Computed values

| Formula | Symmetry | Functional | Result |
|---|---|---|---|
| triclinic Cu2Ru2O5 | P-1 | DFT-r2SCAN | max. atomic moment 1.15 μB; magnetization 0.09 T; Fermi-level spin polarization magnitude 4 %; energy by which FM order is favored over the best competing order -37 meV per magnetic atom |
| trigonal SrMg2In2N4 | P-3m1 | DFT-r2SCAN | formation enthalpy -0.59 eV atom⁻¹ |